At the r²SCAN+rVV10 level, chlorine-doped 2H-WS2 (P63/mmc) at a doping level of 7.7×10²⁰ atoms/cm³ (2.08% S-site substitution) (bulk layered crystal, periodic array of neutral dopants, at the undoped r2SCAN+rVV10 lattice, site symmetry 3m) (remark: not checked against measurements) shows an average Cl nearest-neighbor distance of 2.509 Å, a Cl off-centering distance of 0.10 Å and a mean bond distance between the atom to be replaced and its first neighbours in the perfect host crystal of 2.409 Å.